{"formula": "α-gallium(III) nitride", "case": "Fe–Be defect pair (Fe_Ga–Be_i), charge +2, spin 5/2, about Cs symmetry, nucleus: Ga with 4 N at 1.93 to 1.95 Å, 3.2 Å from the atom with the most spin", "xc": "r²SCAN on HSE06 geometries", "remark": "the isotropic part lacks core polarization; in a test radical the isotropic part was over 25% off the all-electron value", "isotropic ⁶⁹Ga hyperfine coupling a [MHz]": 7.77, "axial ⁶⁹Ga hyperfine coupling b (A∥ = a + 2b) [MHz]": 1.36}
{"formula": "beta-gallia", "sg": "C2/m", "case": "C–Li defect pair (CO–LiGa), charge +1, spin 1/2, on the Ga site with 6 O at a mean 2.00 Å and the O site with 4 Ga at a mean 2.01 Å, about Cs symmetry, nucleus: Ga with 4 O at 1.82 to 1.90 Å, 2.94 Å from the atom with the most spin, mean of 2 alike", "xc": "r²SCAN on HSE06 geometries", "remark": "this charge is never the stable one; the isotropic part lacks core polarization; in a test radical the isotropic part was over 25% off the all-electron value", "isotropic ⁶⁹Ga hyperfine coupling a [MHz]": 158, "axial ⁶⁹Ga hyperfine coupling b (A∥ = a + 2b) [MHz]": 6.73}